Simulation summary

At the B3LYP-D4/C-PCM level, the aqueous oxidation of the Si-H bond of Si(GeH3)(SiH3)(OH)-H (a cluster model of SiGe) by H2O2 (3 further explicit waters, etchant at 1 mol/L, multistep oxidation) (remark: this method missed its lab check) shows a Gibbs free energy increase at 25 °C between the two points that define the ωB97M-V barrier of 112.9 kJ/mol.
At the B3LYP-D4/C-PCM level, the aqueous-phase hydrolysis of the Si-O linkage by water in the Si(OH)$_3$-OSiH$_3$ cluster representing SiO$_2$ (microsolvated by 2 additional waters, in pure water, associative channel) (remark: this method missed its lab check) shows a Gibbs free energy increase at 25 °C between the two points that define the ωB97M-V barrier of 100.8 kJ/mol.
According to B3LYP-D4/C-PCM, the aqueous oxidation of the Si-C bond of Si(OH)3-CH3 (a cluster model of a low-k organosilicate) by H2O2 with F⁻ (3 further explicit waters, etchant at 1 mol/L, its parts already together, multistep oxidation) (remark: this method missed its lab check) has a Gibbs free energy increase at 25 °C between the two points that define the ωB97M-V barrier of 142.4 kJ/mol.
According to B3LYP-D4/C-PCM, the aqueous cleavage of the Si-N bond of Si(NH2)2F-NHSiH3 (a cluster model of silicon nitride) by HF2⁻ (2 further explicit waters, etchant at 1 mol/L, associative path) (remark: this method missed its lab check; probably overstates the barrier, as another protonated group would leave first; ωB97M-V's Si-N barriers are far below those from measured etch rates) has a Gibbs free energy increase at 25 °C between the two points that define the ωB97M-V barrier of 62.5 kJ/mol.